Computed values

| Formula | Space group | System | Functional | Remark | E_f [eV/atom] |
|---|---|---|---|---|---|
| B3N2P | Fmm2, orthorhombic | - | rev-vdW-DF2 | - | -0.57 |
| TaMo2Si2C5 | P3m1 | - | SevenNet-l3i5 (machine-learned potential) | - | 0.18 |
| AgAu3Al4O8 | R-3m, rhombohedral | - | BLYP+D3(BJ) | - | -2.14 |
| Rh3Ni7 | C2/m, monoclinic | - | vdW-DF-cx | doubtful: it includes the strain energy of another functional's geometry | 0.05 |
| YInCl6 | C2/c, monoclinic | - | PET-MAD-S 1.6+D3(BJ) (machine-learned potential) | - | -2.07 |
| Bi2RuCoO6 | C2/m, monoclinic | - | TPSS | doubtful: it includes the strain energy of another functional's geometry | -0.94 |
| NbSn2 | I4/mmm, tetragonal | - | PBEsol | - | -0.17 |
| C18H8O4 | P21/c, monoclinic | - | SevenNet-0+D3(BJ) (machine-learned potential) | - | -0.10 |
| Fr4CuBr3 | Cmmm, orthorhombic | - | HSE06 | - | -1.29 |
| Fe3Co3Ni | I4mm, tetragonal | - | SevenNet-l3i5 (machine-learned potential) | doubtful: it relaxed to a cell whose proportions differ from the given one's by over 8% | -0.04 |
| ordered Hf0.4Ti0.6N | I4/mmm, tetragonal | - | r2SCAN | - | -1.96 |
| Ga4TeS3 | Pm | P1 order with 39% unlike pairs | rev-vdW-DF2 | - | -0.60 |
| BaAuO2 | Cmmm | - | PBEsol | - | -1.45 |
| Ru3Ni | P4/mmm, tetragonal | - | PET-OMat-S (machine-learned potential) | - | 0.15 |
| SrRh2S6 | P-31m, trigonal | - | r²SCAN-L | doubtful: it includes the strain energy of another functional's geometry | -0.61 |
| AgAlOSe | P4/nmm | - | r²SCAN+rVV10 | - | -1.15 |
| Ca4In4AsP3 | Pm, monoclinic | - | r2SCAN | - | -0.82 |
| Mg3Hg3S4Te2 | P3m1, trigonal | - | r2SCAN | - | -0.80 |
| GeHfS2Te2 | P-3m1, trigonal | - | PET-OMat-S (machine-learned potential) | doubtful: it includes the strain energy of another functional's geometry | -0.43 |
| Mg2AsN3 | Cmce, orthorhombic | - | PET-OMat-S (machine-learned potential) | - | -0.24 |
| AlGeSb | P-3m1, trigonal | - | BLYP | - | -0.16 |
| Y2Ni3RhB4C2 | C222, orthorhombic | - | TM | doubtful: it includes the strain energy of another functional's geometry | -0.57 |
| TiZnSn | P63/mmc | - | r²SCAN+D3(BJ)-ATM | - | -0.14 |
| Lu3Rh2Pt | P4/mmm | - | PBEsol | - | -1.02 |